Computed values

optB88-vdW//r²SCAN+rVV10 gives the reaction Ru(EtCp)2 → C14H17Ru* + H* (by C-H scission, with the H going to the surface's O; Ru(EtCp)2 = bis(ethylcyclopentadienyl)ruthenium) at a full inhibitor layer of aniline (bound by aniline → C6H6N* + ½ H2; 4.0 per nm²), less one molecule per cell, on Ru(0001), with a quarter layer of O in hcp hollows (2×2) (1.76 nm² cell) (remark: not checked against measurements) a ΔE, separated reactants → adsorbed products of -0.03 eV.
transition-state theory on optB88-vdW//r²SCAN+rVV10 predicts that HfCl4 adsorbed on a full inhibitor layer of butanethiol (bound by BuSH + NH2* → C4H9S* + NH3; 3.8 per nm²) on monoclinic HfO$_2$(001) (aminated, bridging NH$_2$: 3.8 nm⁻², bridging OH: 3.8 nm⁻²) (1.06 nm² supercell) (remark: not checked against measurements; the slab has a lower form; with estimated vibrations) has a 150 °C rate constant for desorption as the intact molecule, as log10(k/s⁻¹) of 12.3.